Computed values

Compound; Space group; Theory; Volume per atom [A^3/atom]
VAuGa₂ intermetallic; P4/mmm; DFT-LDA; 15